reaction CH₃C(C)CC(CH₂)CH₂* + O* → CH₃C(C)CC(CH)CH₂* + OH* on the Ru(10-15) surface by RPBE//rev-vdW-DF2 (remark: not checked against measurements) → ΔEr (each adsorbed species calculated separately) 0.35 eV
the reaction SiH2I2* → SiHI2* + H* on Si-terminated C49-TiSi2(021) (axes a < c < b) by rev-vdW-DF2 (remark: not checked against measurements; the surface itself rearranges) → ΔEr (each adsorbed species calculated separately) -1.32 eV
clean (-111)-oriented slab of monoclinic HfO₂, etch step HBr(g) → Br (on 1 Hf) + H (on 1 O) (HBr splitting its H-Br bond, starting over Hf and O), lateral cell area of 1.31 nm² by ωB97M-V//r2SCAN+rVV10 (remark: not checked against measurements) → reaction energy with the separated reactants as the zero of energy -2.30 eV
the reaction cyclo[CH(SiCl)CHCHCHCH]* → (Cp)* + SiCl* on Si-terminated Mo3Si(110) by rev-vdW-DF2 (remark: not checked against measurements) → ΔEr (each adsorbed species calculated separately) 0.14 eV